1. Ti₄C₂ON (P2/m): r2SCAN hyperbolic bandwidth 0.00 eV, mean imaginary part of the interband dielectric function from 800 to 2500 nm 16
2. MoCu₅ (P4/mmm): r2SCAN interband contribution to ε2 at 0.5 eV 80, interband contribution to ε2 at 0.75 eV 77, interband contribution to ε2 at 1 eV 35, interband contribution to ε2 at 1.25 eV 25, interband contribution to ε2 at 1.5 eV 23, interband contribution to ε2 at 2 eV 16
3. K₃YU₂Te₆ (C2/m): r²SCAN+rVV10 electron band mass 0.42 m_0
4. NaGdCl₄ (P1̄): r²SCAN+rVV10 mean Gd spin magnetic moment including the spin polarization it induces 7 μB
5. AlNb(PO₄)₂(SO₄) (Cc): r2SCAN modulus of the niobium nuclear quadrupole coupling e²Qq/h 59.9 MHz, highest-frequency Nb NQR line 9.64 MHz, principal EFG component Vzz at the S site -2.61 ×10²¹ V/m², quadrupole asymmetry parameter for sulfur 0.38, modulus of the sulfur nuclear quadrupole coupling e²Qq/h 4.38 MHz, highest-frequency S NQR line 2.24 MHz
6. Cs₂Li₂TiO₄ (P1̄): r2SCAN bulk modulus B 37.8 GPa
7. SrZn₄ (Cmcm): r2SCAN compression modulus 56 GPa
8. CaAg₅In₇ (Imm2): r2SCAN resistivity–mean free path product along the worst axis 18.8 ×10⁻¹⁶ Ω m²